Simulation summary

| crystal | space group | system | observed | method | remark | result |
|---|---|---|---|---|---|---|
| L12 PtNi3 | Pm-3m | +1% biaxial strain in the (110) plane | - | AM05 | - | theoretical band gap 0.00 eV |
| VReS3Te | P3m1 | lattice parameters set to MoReS3Te values | - | LDA | - | magnetic moment 0.00 μB/atom |
| YAu<sub>2</sub>Al | Fm-3m | at the lattice parameters of ZrAu<sub>2</sub>Al | - | r2SCAN+rVV10 | - | density of states within about 0.2 eV of the Fermi level 0.379 states/eV per atom; mean Fermi velocity 8.351 10⁵ m/s |
| TaNbGe | Fmmm | at the lattice parameters of TaNbSi | - | WC | - | density of states within about 0.2 eV of the Fermi level 0.691 states/eV per atom |
| Cu<sub>2</sub>O | Pn-3m | uniaxial [110] strain of -3% | unstrained Cu2O (Pn-3m): band gap = 2.1 eV (direct) | B3LYP | - | theoretical smallest direct gap 2.445 eV |
| LaInSb<sub>2</sub>Te<sub>6</sub> | Imm2 | - | - | optB86b-vdW | doubtful | density of states within about 0.2 eV of the Fermi level 0.380 states/eV per atom |
| Nb<sub>6</sub>IrPt | Pm-3 | - | - | GGA-PBEsol | - | volume 16.7 Å³/atom |
| RuPdNi<sub>2</sub> | P4/mmm | - | - | HISS | doubtful: a missing or small moment may come from starting with too little spin, or none | volume 12.2 Å³/atom |